When BeOsSi (I4mm) is calculated with r²SCAN, the formation energy is -0.52 eV/atom.